{"formula": "tetragonal SrPd₂As₂", "sg": "P4/nmm, tetragonal", "case": "interstitial H atom", "xc": "r2SCAN meta-GGA", "binding energy Eb of one inserted H atom [eV]": -0.46, "ΔV_rel(H_i) [Å^3]": 7.8, "change in total magnetic moment of the cell on adding one H atom [Bohr magnetons]": 0.00}
{"formula": "orthorhombic ScMo₃B₈", "sg": "Fmmm, orthorhombic", "case": "interstitial H atom", "xc": "r2SCAN meta-GGA", "binding energy Eb of one inserted H atom [eV]": -1.97, "ΔV_rel(H_i) [Å^3]": 4.4, "change in total magnetic moment of the cell on adding one H atom [Bohr magnetons]": 0.43}
{"formula": "cubic PtSnGe", "sg": "F4̄3m, cubic", "case": "interstitial H atom", "xc": "r2SCAN meta-GGA", "binding energy Eb of one inserted H atom [eV]": -0.91, "ΔV_rel(H_i) [Å^3]": 7.6, "change in total magnetic moment of the cell on adding one H atom [Bohr magnetons]": 0.00}
{"formula": "monoclinic ScAl₃N₄", "sg": "Cm, monoclinic", "case": "interstitial H atom", "xc": "r2SCAN meta-GGA", "binding energy Eb of one inserted H atom [eV]": -2.35, "ΔV_rel(H_i) [Å^3]": 3.3, "change in total magnetic moment of the cell on adding one H atom [Bohr magnetons]": 1}
{"formula": "orthorhombic Fe₂CoSn₃", "sg": "Cmmm, orthorhombic", "case": "interstitial H atom", "xc": "r2SCAN meta-GGA", "binding energy Eb of one inserted H atom [eV]": 0.09, "ΔV_rel(H_i) [Å^3]": 0.0, "change in total magnetic moment of the cell on adding one H atom [Bohr magnetons]": -0.43, "net magnetic moment reduction caused by one added H atom [Bohr magnetons]": 0.43}
{"formula": "cubic Y₆Ni₁₆Si₇", "sg": "Fm3̄m, cubic", "case": "interstitial H atom", "xc": "r2SCAN meta-GGA", "binding energy Eb of one inserted H atom [eV]": 1.34, "ΔV_rel(H_i) [Å^3]": -1.0, "change in total magnetic moment of the cell on adding one H atom [Bohr magnetons]": 0.00}
{"formula": "rhombohedral Ca₆Ni₁₆Si₇", "sg": "R3m, rhombohedral", "case": "interstitial H atom", "xc": "r2SCAN meta-GGA", "binding energy Eb of one inserted H atom [eV]": 0.39, "ΔV_rel(H_i) [Å^3]": 2.6, "change in total magnetic moment of the cell on adding one H atom [Bohr magnetons]": 0.00}
{"formula": "orthorhombic MnBe₂P₂", "sg": "Pnnm, orthorhombic", "case": "interstitial H atom", "xc": "r2SCAN meta-GGA", "binding energy Eb of one inserted H atom [eV]": -1.38, "ΔV_rel(H_i) [Å^3]": 2.8, "change in total magnetic moment of the cell on adding one H atom [Bohr magnetons]": 0.22}
{"formula": "monoclinic MgAl₂SnN₄", "sg": "Pc, monoclinic", "case": "interstitial H atom", "xc": "r2SCAN meta-GGA", "binding energy Eb of one inserted H atom [eV]": -1.84, "ΔV_rel(H_i) [Å^3]": 9.4, "change in total magnetic moment of the cell on adding one H atom [Bohr magnetons]": 0.96}
{"formula": "monoclinic TiVMoN₃", "sg": "P2₁/m, monoclinic", "case": "interstitial H atom", "xc": "r2SCAN meta-GGA", "binding energy Eb of one inserted H atom [eV]": -1.33, "ΔV_rel(H_i) [Å^3]": 2.6, "change in total magnetic moment of the cell on adding one H atom [Bohr magnetons]": 0.00}
{"formula": "orthorhombic La₃Pd₂Ga", "sg": "Cmcm, orthorhombic", "case": "interstitial H atom", "xc": "r2SCAN meta-GGA", "binding energy Eb of one inserted H atom [eV]": 0.81, "ΔV_rel(H_i) [Å^3]": 1.7, "change in total magnetic moment of the cell on adding one H atom [Bohr magnetons]": 0.00}
{"formula": "GdLuAl2O6", "sg": "Pmn21", "case": "interstitial H", "xc": "r2SCAN meta-GGA", "binding energy Eb of one inserted H atom [eV]": -3.37, "ΔV_rel(H_i) [Å^3]": 3.0, "change in total magnetic moment of the cell on adding one H atom [Bohr magnetons]": -1}
{"formula": "Sc3V11C12", "sg": "R-3", "case": "interstitial H", "xc": "r2SCAN meta-GGA", "binding energy Eb of one inserted H atom [eV]": 1.30, "ΔV_rel(H_i) [Å^3]": 0.6, "change in total magnetic moment of the cell on adding one H atom [Bohr magnetons]": 0.00}
{"formula": "cubic Os₂VGa", "sg": "Fm3̄m, cubic", "case": "interstitial H atom", "xc": "r2SCAN meta-GGA", "binding energy Eb of one inserted H atom [eV]": -1.27, "ΔV_rel(H_i) [Å^3]": 3.4, "change in total magnetic moment of the cell on adding one H atom [Bohr magnetons]": 0.85}
{"formula": "monoclinic Sc₂Zr₂C₃", "sg": "C2/m, monoclinic", "case": "interstitial H atom", "xc": "r2SCAN meta-GGA", "binding energy Eb of one inserted H atom [eV]": 1.33, "ΔV_rel(H_i) [Å^3]": -1.5, "change in total magnetic moment of the cell on adding one H atom [Bohr magnetons]": -0.81}
{"formula": "ZnAl2SnP4", "sg": "I-4", "case": "interstitial H", "xc": "r2SCAN meta-GGA", "remark": "may include the filling of a band", "binding energy Eb of one inserted H atom [eV]": -1.66}
{"formula": "hexagonal TaMoC₂", "sg": "P6₃/mmc, hexagonal", "case": "interstitial H atom", "xc": "r2SCAN meta-GGA", "binding energy Eb of one inserted H atom [eV]": -1.94, "ΔV_rel(H_i) [Å^3]": 2.5, "change in total magnetic moment of the cell on adding one H atom [Bohr magnetons]": 0.00}
{"formula": "tetragonal Tm₆Ni₃Zn₂", "sg": "I4/mmm, tetragonal", "case": "interstitial H atom", "xc": "r2SCAN meta-GGA", "remark": "4f moments left out", "binding energy Eb of one inserted H atom [eV]": 1.14, "ΔV_rel(H_i) [Å^3]": 1.2, "change in total magnetic moment of the cell on adding one H atom [Bohr magnetons]": -0.48}
{"formula": "cubic Zr₆Nb₂C₇", "sg": "P4₃32, cubic", "case": "interstitial H atom", "xc": "r2SCAN meta-GGA", "binding energy Eb of one inserted H atom [eV]": 0.89, "ΔV_rel(H_i) [Å^3]": -0.2, "change in total magnetic moment of the cell on adding one H atom [Bohr magnetons]": 0.00}
{"formula": "orthorhombic GdAlO₃", "case": "interstitial H atom", "xc": "r2SCAN meta-GGA", "remark": "may include the filling of a band", "binding energy Eb of one inserted H atom [eV]": -3.62}
{"formula": "monoclinic W₅Mo₄Re₃Si₂₄", "sg": "C2/m, monoclinic", "case": "interstitial H atom", "xc": "r2SCAN meta-GGA", "binding energy Eb of one inserted H atom [eV]": -1.89, "ΔV_rel(H_i) [Å^3]": 3.6, "change in total magnetic moment of the cell on adding one H atom [Bohr magnetons]": 0.00}
{"formula": "tetragonal PdIn₃", "sg": "I4̄, tetragonal", "case": "interstitial H atom", "xc": "r2SCAN meta-GGA", "binding energy Eb of one inserted H atom [eV]": -0.55, "ΔV_rel(H_i) [Å^3]": 6.9, "change in total magnetic moment of the cell on adding one H atom [Bohr magnetons]": 0.00}
{"formula": "tetragonal BaNi2As2", "sg": "I4/mmm", "case": "interstitial H", "xc": "r2SCAN meta-GGA", "binding energy Eb of one inserted H atom [eV]": -0.48, "ΔV_rel(H_i) [Å^3]": 6.6, "change in total magnetic moment of the cell on adding one H atom [Bohr magnetons]": 0.00}
{"formula": "tetragonal Ti₃Fe₉Al₄", "sg": "P4/mmm, tetragonal", "case": "interstitial H atom", "xc": "r2SCAN meta-GGA", "binding energy Eb of one inserted H atom [eV]": -0.12, "ΔV_rel(H_i) [Å^3]": 2.9, "change in total magnetic moment of the cell on adding one H atom [Bohr magnetons]": 0.17, "net magnetic moment reduction caused by one added H atom [Bohr magnetons]": -0.17}